DFT results

At the G0W0+BSE level, sodium fluoride (NaF5) (space group #141) (remark: doubtful: the k-mesh, or the interpolation on it, may be too coarse) shows a binding energy of the lowest direct exciton of 0.828 eV, an energy of the lowest bright exciton of 1.473 eV and an onset of strong absorption (10 per μm) of 1.609 eV.
According to HSE06+BSE, Sc2VAsO8 (space group #38) (constrained to the Sc2NbVO8 lattice) has a binding energy of the lowest direct exciton of 1.329 eV, an energy of the lowest bright exciton of 3.674 eV and a refractive index at 589 nm with excitons of 2.076.